* tristrontium diantimonide in P-3m1: r2SCAN+rVV10 bulk elastic modulus 32 GPa
* monoclinic trizinc diborate: r2SCAN with spin–orbit coupling valence-band spin splitting 0.00 meV, valence-band spin-splitting coefficient α 0.00 eV Å, CB spin splitting 0.00 meV, conduction-band spin-splitting coefficient α 0.00 eV Å